| Formula | Space group | Theory | Remark | Formation energy referenced to the P-6m2 phases of Re₃N and Re₃C [meV/atom] |
|---|---|---|---|---|
| Re₉C₂N | P-62m, no. 189 | rVV10 | doubtful: it includes the strain energy of another functional's geometry | -7.123 |